DFT results

WC gives LiZrPdTl (No. 215) (remark: doubtful: it includes the strain energy of another functional's geometry) an energy of formation of -0.4 eV/atom.

DFT (PBEsol) gives Hf3Ti3Ru4Ir2 (No. 123) an energy of formation of -0.7 eV/atom.

r2SCAN+rVV10 predicts that LiNi2Al (P4/mmm) has an energy of formation of -0.3 eV/atom.

MACE-MPA-0 (machine-learned potential) gives Ag2Cu7 (No. 71) an energy of formation of 0.1 eV/atom.

PET-OMat-S (machine-learned potential) predicts that NbB3 (No. 166) has an energy of formation of -0.4 eV/atom.

DFT (PBEsol) predicts that ZrPdCuIn (No. 216) has an energy of formation of -0.5 eV/atom.

DFT (r2SCAN) gives Sc2HfNiCu2Al3 (Amm2) an energy of formation of -0.5 eV/atom.

DFT (PBEsol) gives Ir3Se2Te4 (No. 12) an energy of formation of -0.3 eV/atom.

DFT (r2SCAN) predicts that Hf3VN (Pm-3m) has an energy of formation of -0.7 eV/atom.

GAM predicts that Sc2AsSb (No. 166) has an energy of formation of -0.6 eV/atom.

DFT (r2SCAN) gives Fr3RbNa2BiAs (No. 156) an energy of formation of -0.4 eV/atom.

DFT-LDA predicts that β-zirconium monosilicide (remark: doubtful: it includes the strain energy of another functional's geometry) has an energy of formation of -1.0 eV/atom. When ZrSi (phase not stated) is measured, the formation enthalpy is -155 kJ/mol (298 K).

MACE-MPA-0 (machine-learned potential) gives Mg6Zr3Sc5 (No. 38) (Amm2 order with 50% unlike pairs) an energy of formation of 0.0 eV/atom.

OFR2 predicts that YSc2Ge4 (Immm) (remark: doubtful: it includes the strain energy of another functional's geometry) has an energy of formation of -0.7 eV/atom.

DFT (r2SCAN) predicts that Ga6AlN3P4 (No. 160) has an energy of formation of -0.4 eV/atom.

MS1 predicts that Ti6CrNi5 (No. 65) (remark: doubtful: it includes the strain energy of another functional's geometry) has an energy of formation of -0.3 eV/atom.